DFT results

According to scalar-relativistic r²SCAN, a two-atom system of uncharged H and Cu in free space (for the lowest-energy unrestricted determinant found) has a ⟨S²⟩(R = 0.25 Å) of 0.00, a ⟨S²⟩(R = 0.3 Å) of 0.00, a ⟨S²⟩(R = 0.35 Å) of 0.00, a ⟨S²⟩(R = 0.4 Å) of 0.00, a ⟨S²⟩(R = 0.45 Å) of 0.00 and a ⟨S²⟩(R = 0.5 Å) of 0.00. According to scalar-relativistic r²SCAN, a two-atom system of uncharged H and Ga in free space (for the lowest-energy unrestricted determinant found) has a ⟨S²⟩(R = 1.2 Å) of 0.00 and a ⟨S²⟩(R = 1.3 Å) of 0.00. At the scalar-relativistic r²SCAN level, an isolated pair of neutral Mn and Lu atoms (lowest electronic state found, spin-unrestricted) shows a ⟨S²⟩(R = 2.2 Å) of 6.66. According to scalar-relativistic r²SCAN, a two-atom system of uncharged Ga and Kr in free space (for the lowest-energy unrestricted determinant found) has a ⟨S²⟩(R = 1.2 Å) of 0.76, a ⟨S²⟩(R = 1.3 Å) of 0.76, a ⟨S²⟩(R = 1.4 Å) of 0.76, a ⟨S²⟩(R = 1.5 Å) of 0.76, a ⟨S²⟩(R = 1.6 Å) of 0.76 and a ⟨S²⟩(R = 1.8 Å) of 0.76.